The (100) facet of Cu2GeS2Te [Imm2, #44] (film 7.8 angstroms in thickness) was studied in DFT (PBEsol), where its surface energy equals 0.4 J/m².